Calculated properties

tetragonal Ir$_{5}$ZnAl$_{4}$ (No. 123) was studied in r2SCAN, where its a-axis length equals 2.991 Å, its unit-cell parameter c equals 14.99 Å, its ρ equals 14.05 g/cc, its ⟨d$_{NN}$⟩ equals 2.567 Å and its minimum distance between any two atoms equals 2.539 Å.
orthorhombic CsRbNa$_{4}$As$_{2}$ (No. 25) was studied in HSE06, where its a-axis length equals 5.092 Å, its b equals 6.999 Å, its unit-cell parameter c equals 7.410 Å, its ρ equals 2.893 g/cc, its ⟨d$_{NN}$⟩ equals 3.190 Å and its average nearest-neighbor distance around As (CN = 6) equals 3.022 Å.
Within r2SCAN, orthorhombic Mg$_{3}$PdGa (No. 59) is found to have an a-axis length of 4.452 Å, a b of 7.871 Å, a unit-cell parameter c of 5.359 Å, a ρ of 4.405 g/cc, a ⟨d$_{NN}$⟩ of 2.608 Å and an average nearest-neighbor distance around Ga (CN = 10) of 2.842 Å.
K2NiBr5 (I4mm) was studied in PBEsol, where its a-axis length equals 7.408 Å and its unit-cell parameter c equals 8.924 Å.